Formula; Case; Theory; Ground state multiplicity M
gaseous IrOCl4; name: tetrachlorooxoiridium; ωB97M-V//ωB97X-D3(BJ); 2